{"formula": "MgIn2SnAs4", "sg": "I-42m", "case": "Pb substituting for In, 1 in 10", "xc": "GGA-PBEsol", "substitution energy E_sub [eV]": 1.15}
{"formula": "tetragonal PdNiSn4", "sg": "P4/mmm", "xc": "r²SCAN", "ΔHf [eV/atom]": -0.23}
{"formula": "Mg3VRh4", "sg": "P4/mmm", "case": "(110) surface, 6.5 Å film", "xc": "r²SCAN", "remark": "doubtful", "total magnetic moment per atom [μ_B/atom]": 0.09}
{"formula": "HfFe2Ge", "sg": "Fm-3m", "xc": "r²SCAN", "C44 [GPa]": 121.5, "νH": 0.257, "polycrystalline P-wave velocity [km/s]": 5.746, "S-wave velocity of the polycrystalline material [km/s]": 3.288, "Debye temperature from elastic constants [K]": 461.9}
{"formula": "Ir3CuZn4", "sg": "I4/mmm", "case": "(100) surface, 8.4 Å film", "xc": "GGA-PBEsol", "E_vac − EF [eV]": 4.83}
{"formula": "orthorhombic Mo3WCr2Pd2N2", "sg": "Fmmm", "xc": "r²SCAN", "remark": "doubtful", "volume [Å3/atom]": 13.2}
{"formula": "tetragonal LaNiSiN", "sg": "P4/nmm", "xc": "r²SCAN", "density of states N(E) averaged over approximately EF ± 0.2 eV [states/eV per atom]": 0.465}
{"formula": "orthorhombic RuPt4NiGe4", "sg": "Amm2", "case": "neutral vacant Ge site (VGe) (next to 2 Ni, 4 Pt and 2 Ru), 30-atom cell, from the pure elements", "xc": "optB88-vdW", "remark": "doubtful: it includes the strain energy of another functional's geometry", "defect formation energy [eV]": 1.55}
{"formula": "tetragonal Mg2Y3Sc", "sg": "P4/mmm", "case": "(101) face, 13.9 Å film", "xc": "r²SCAN", "nearest-neighbor distance averaged over all atoms [Å]": 3.279, "separation of the film's two opposite outermost atomic planes [Å]": 12.63, "shortest interatomic distance [Å]": 3.193}
{"formula": "tetragonal BaZnSe2", "sg": "P42/m", "case": "Ga replacing Zn (GaZn), 1 in 8", "xc": "HSE", "cell length a [Å]": 7.327, "c [Å]": 5.374, "mean distance between the dopant and its 6 nearest neighbours [Å]": 2.641, "per-atom volume change ΔV/V0 [%]": 0.801}
{"formula": "rock salt scandium monoselenide", "case": "Zr replacing Sc (ZrSc), 1 in 16", "xc": "r²SCAN", "cell length a [Å]": 5.462, "mean distance between the dopant and its 6 nearest neighbours [Å]": 2.762, "per-atom volume change ΔV/V0 [%]": 0.046}
{"formula": "monoclinic Ba3Zn2P4", "sg": "C2/m", "xc": "HISS", "calculated widest band gap in the vicinity of the Fermi level [eV]": 0.442, "calculated highest occupied to lowest unoccupied eigenvalue gap [eV]": 0.442}
{"formula": "Ba2Sr2Cu", "sg": "P4/mmm", "case": "neutral Sr-on-Ba antisite (14-fold site), 30-atom cell", "xc": "r²SCAN", "mean radial shift ⟨Δr⟩ of the defect's first neighbours (negative if inward) [Å]": -0.051, "greatest distance moved by any host atom [Å]": 0.051}
{"formula": "tetragonal Ca4MnCu5Ni2As8", "sg": "I-42m", "xc": "GGA-PBEsol", "volume [Å3/atom]": 17.0}
{"formula": "trirutile-type MgBi2O6", "case": "Au replacing Bi (AuBi), 1 in 8", "xc": "GGA-PBEsol", "substitution energy E_sub [eV]": 3.67}
{"formula": "MnAl", "sg": "P4/mmm", "xc": "rVV10", "density of states N(E) averaged over approximately EF ± 0.2 eV [states/eV per atom]": 0.553, "average band velocity magnitude at EF [10⁵ m/s]": 4.644, "near-EF spin polarization [%]": -37.58, "largest local spin magnetic moment μ_spin [μB]": 2.193, "expt.": "MnAl (τ, P4/mmm): ordered moment 1.94 μB (for Mn)"}
{"formula": "TiNi5Cu2", "sg": "I4/mmm", "case": "(100) surface, 9.0 Å film", "xc": "v2-sregTM", "calculated energy gap [eV]": 0.00}
{"formula": "L12 FePd3", "sg": "Pm-3m", "case": "Cd substituting for Fe, 1 in 8", "xc": "OFR2", "density of states N(E) averaged over approximately EF ± 0.4 eV [states/eV per atom]": 0.875, "near-EF spin polarization [%]": -36.33, "cell spin magnetic moment [μB]": 29.43, "largest local spin magnetic moment μ_spin [μB]": 3.311}
{"formula": "InAl3SbAs3", "sg": "P1", "xc": "LDA", "calculated energy gap [eV]": 0.75}
{"formula": "monoclinic YSc5P6", "sg": "C2/m", "xc": "GGA-PBEsol", "volume [Å3/atom]": 18.7}
{"formula": "triclinic Sc6Si2Te3Se", "sg": "P-1", "case": "neutral antisite Se on the Te sublattice (SeTe) (site 1 of 2), 36-atom cell, from the pure elements", "xc": "r²SCAN", "defect formation energy [eV]": -0.91}
{"formula": "MgFe3C", "sg": "Pm-3m", "case": "neutral Fe vacancy, 35-atom cell, from the pure elements", "xc": "r²SCAN", "remark": "doubtful", "defect formation energy [eV]": 0.81}
{"formula": "tetragonal copper(I) tetrachloroaluminate (CuAlCl4)", "sg": "I-4", "case": "Zn replacing Cu (ZnCu), 12.5% Zn", "xc": "r²SCAN", "cell spin magnetic moment [μB]": 1, "largest local spin magnetic moment μ_spin [μB]": 0.441}
{"formula": "monoclinic Ca2Nb3O8", "sg": "C2/m", "case": "Ta replacing Nb (TaNb) (site 2 of 2), 1 in 6", "xc": "GGA-PBEsol", "density of states N(E) averaged over approximately EF ± 0.4 eV [states/eV per atom]": 0.263}
{"formula": "tetragonal HfZrTiSiO8", "sg": "I-4", "xc": "GGA-PBEsol", "C33 [GPa]": 343.7, "C44 [GPa]": 24.31, "maximum zone-centre vibrational frequency of the computational cell [cm⁻¹]": 850.6, "HfZrTi2O8–HfZrSi2O8 mixing energy (I-4 endmembers as reference) [meV per atom]": -5.761, "νH": 0.413, "polycrystalline P-wave velocity [km/s]": 6.703}
{"formula": "tetragonal Sc4ZrN4", "sg": "I4/m", "case": "neutral vacant Sc site (VSc), 36-atom cell", "xc": "r²SCAN", "density of states N(E) averaged over approximately EF ± 0.4 eV [states/eV per atom]": 0.288}
{"formula": "Zr4AuGa", "sg": "P4/mcc", "case": "neutral Au interstitial, 24-atom cell", "xc": "r²SCAN", "greatest distance moved by any host atom [Å]": 0.581}
{"formula": "tetragonal LaRhNiSnSb", "sg": "P4/nmm", "case": "(100) face, 4.4 Å film", "xc": "SG4", "remark": "doubtful: it includes the strain energy of another functional's geometry", "surface energy per unit area [J m⁻²]": 1.14}
{"formula": "PdNiGe2", "sg": "P21/m", "case": "(010) surface, 7.0 Å film", "xc": "HISS", "calculated energy gap [eV]": 0.00}
{"formula": "orthorhombic Sn2ZnO3", "sg": "Pmn21", "case": "neutral vacant Zn site (VZn), 24-atom cell", "xc": "HSE", "calculated widest band gap in the vicinity of the Fermi level [eV]": 0.336, "calculated highest occupied to lowest unoccupied eigenvalue gap [eV]": 0.000}
{"formula": "tetragonal Co2Pd2Ni", "sg": "I4mm", "xc": "HSE", "density of states N(E) averaged over approximately EF ± 0.2 eV [states/eV per atom]": 0.349, "near-EF spin polarization [%]": -29.78, "largest local spin magnetic moment μ_spin [μB]": 2.259}
{"formula": "La2Ir4CuAs3", "sg": "P-4m2", "case": "neutral La vacancy, 30-atom cell", "xc": "r2SCAN+D3(BJ)", "density of states N(E) averaged over approximately EF ± 0.4 eV [states/eV per atom]": 0.423}